Calculated properties

When the Gd_Be defect in wurtzite beryllium monoxide is calculated with DFT (r2SCAN), the d_NN(Gd–O) at q = +1 is 2.06 Å, the off-center displacement of Gd (charge state +1) is 0.02 Å, the d_NN(Gd–O) at q = 0 is 2.10 Å, the off-center displacement of Gd (charge state 0) is 0.12 Å, the d_NN(Gd–O) at q = -1 is 2.07 Å and the off-center displacement of Gd (charge state -1) is 0.28 Å.